Relaxed structures from a DFT study of the reaction SiH2Cl2* → SiH2Cl* + Cl* on Si-terminated tetragonal WSi2(112) precovered with 12.9 O per nm²

They can include metastable forms and reference structures, such as a clean host or a free molecule. Learned potentials proposed many of the starting structures, and made any amorphous part.

A slab (O16Si60W24), relaxed in rev-vdW-DF2 with the first 48 atoms held:
100
Lattice="12.8777 0 0 -3.2607 9.6582 0 0 0 27.5" pbc="T T F"
Si 3.079 3.092 6
Si 9.518 3.092 6
Si -0.154 6.311 6
Si 6.285 6.311 6
Si 3.051 9.531 6
Si 9.49 9.531 6
Si 5.51 2.3 6.67
Si 11.949 2.3 6.67
Si 2.276 5.519 6.67
Si 8.715 5.519 6.67
Si -0.957 8.739 6.67
Si 5.482 8.739 6.67
W 1.479 1.485 7.322
W 7.918 1.485 7.322
W 4.685 4.705 7.322
W 11.124 4.705 7.322
W 1.451 7.924 7.322
W 7.89 7.924 7.322
Si 3.887 0.671 7.973
Si 10.326 0.671 7.973
Si 0.654 3.89 7.973
Si 7.093 3.89 7.973
Si 3.86 7.109 7.973
Si 10.299 7.109 7.973
Si 3.085 3.098 8.643
Si 9.524 3.098 8.643
Si -0.148 6.317 8.643
Si 6.29 6.317 8.643
Si 3.057 9.537 8.643
Si 9.496 9.537 8.643
W 5.493 2.283 9.294
W 11.932 2.283 9.294
W 2.26 5.503 9.294
W 8.699 5.503 9.294
W -0.973 8.722 9.294
W 5.465 8.722 9.294
Si 1.462 1.468 9.946
Si 7.901 1.468 9.946
Si 4.668 4.688 9.946
Si 11.107 4.688 9.946
Si 1.435 7.907 9.946
Si 7.874 7.907 9.946
Si 3.893 0.676 10.616
Si 10.332 0.676 10.616
Si 0.66 3.896 10.616
Si 7.099 3.896 10.616
Si 3.866 7.115 10.616
Si 10.304 7.115 10.616
W 3.072 3.093 11.231
W 9.528 3.111 11.211
W -0.145 6.292 11.2
W 3.051 9.521 11.19
W 6.279 6.318 11.251
W 9.475 9.535 11.254
Si 5.509 2.299 12.021
Si 8.738 5.532 12.006
Si -0.972 8.729 11.993
Si 5.403 8.708 11.992
Si 11.85 2.243 12.063
Si 2.169 5.457 12.07
Si 1.646 1.429 12.52
Si 7.995 1.567 12.537
Si 1.555 7.948 12.538
Si -1.577 4.693 12.576
Si 4.79 4.711 12.59
Si 7.943 7.922 12.68
W 7.169 3.902 13.125
W 3.991 0.624 13.153
W 10.201 0.695 13.22
W 0.679 3.748 13.246
W 3.86 7.048 13.22
W 10.43 7.098 13.172
Si 6.446 6.203 13.874
O 5.916 0.604 14.539
O -0.481 7.053 14.45
Si 3.755 2.452 14.747
Si 2.585 5.442 14.667
O 0.11 2.623 14.835
O 2.737 3.754 14.843
Si 6.483 2.21 14.938
O 9.115 4.065 14.946
Si 5.207 8.273 14.901
Si 10.15 5.353 14.998
Si -0.024 5.481 14.962
Si 0.001 8.653 14.978
O 6.373 9.388 14.956
Si 11.769 1.554 15.087
Si 2.797 8.64 15.078
Si 9.331 2.331 15.163
Si -2.754 8.59 15.159
O 9.607 6.912 15.422
O 12.362 0.093 15.661
O 5.065 2.731 15.719
O 1.388 5.724 15.808
O 7.847 1.998 15.875
O -1.368 5.076 15.881
O 1.372 8.444 15.901
O -1.336 8.908 15.947
O 4.118 8.604 16.122
O 10.644 2.168 16.175
